Simulation summary

crystal  space group  system  theory  remark  result
Al4Ti3C6  R-3m  -  DFT-PBEsol  -  DOS within ~0.4 eV of E_F 0.174 states/eV per atom; G_VRH 128.3 GPa; Young's modulus E in the Hill approximation 318.7 GPa; stiffness matrix element C11 391.7 GPa; stiffness matrix element C12 158.0 GPa; stiffness matrix element C13 94.55 GPa
Ti4ZnN2  Cmcm  neutral O in an interstitial position, 42-atom cell  DFT (LDA)  -  DOS within ~0.4 eV of E_F 0.477 states/eV per atom
CuZn2GaSe4  R3m  neutral Zn-on-Cu antisite, 32-atom cell  DFT-r2SCAN  -  DOS within ~0.4 eV of E_F 0.201 states/eV per atom
GdIr2Si2  I4/mmm  Zn substituting for Si, 1 in 10  DFT-r2SCAN  not the ground state  DOS within ~0.4 eV of E_F 0.306 states/eV per atom; spin polarization near the Fermi level 0.20 %; total spin magnetic moment of the cell 35.27 μB; maximum local spin moment 7.076 μB
TaRhNi2  P4/mmm  -  DFT-PBEsol  -  DOS within ~0.4 eV of E_F 0.513 states/eV per atom; G_VRH 127.4 GPa; Young's modulus E in the Hill approximation 328.4 GPa; Poisson's ratio from the Hill-averaged bulk and shear moduli 0.289; speed of sound (longitudinal, polycrystalline) 5.730 km/s; isotropic aggregate V_S 3.120 km/s
ZrTaCr2O8  Cmmm  S substituting for O (next to 2 Cr and 1 Ta), 1 in 16  mBEEF  -  DOS within ~0.4 eV of E_F 0.192 states/eV per atom; spin polarization near the Fermi level 99.87 %; total spin magnetic moment of the cell 10 μB; maximum local spin moment 2.734 μB
La8Bi3Te4Se  R-3m  S substituting for Te (site 2 of 2), 1 in 8  DFT-r2SCAN  -  DOS within ~0.4 eV of E_F 0.529 states/eV per atom
Au2AgSn4  R-3m  Ga substituting for Sn (4-fold site), 25% Ga  DFT-PBEsol  -  DOS within ~0.4 eV of E_F 0.358 states/eV per atom
Mg5In6Al  Immm  -  DFT (LDA)  -  DOS within ~0.4 eV of E_F 0.399 states/eV per atom
Au5Cu3  Cmmm  -  DFT-PBEsol  -  DOS within ~0.4 eV of E_F 0.285 states/eV per atom
LaCo  P63/mmc  neutral Co-on-La antisite, 32-atom cell  DFT-r2SCAN  -  DOS within ~0.4 eV of E_F 0.719 states/eV per atom; spin polarization near the Fermi level -8.06 %; maximum local spin moment 1.872 μB
La6In2Au10Ag3Ga9  C2  close pair  DFT-HSE06  -  DOS within ~0.4 eV of E_F 0.410 states/eV per atom
ZrNbCN  Pmm2  neutral Nb vacancy defect (next to 4 C and 2 N), 32-atom cell  DFT-PBEsol  -  DOS within ~0.4 eV of E_F 0.308 states/eV per atom
Zr2PdNiGe4  Pm  Sb substituting for Ge (next to 3 Ge, 2 Ni, 2 Pd and 2 Zr), 1 in 16  DFT-HSE06  -  DOS within ~0.4 eV of E_F 0.305 states/eV per atom
Hf2WCr3  R-3m  -  r2SCAN+rVV10  -  DOS within ~0.4 eV of E_F 0.596 states/eV per atom
Pt12NbAl17  P-31m  -  BEEF-vdW  -  DOS within ~0.4 eV of E_F 0.283 states/eV per atom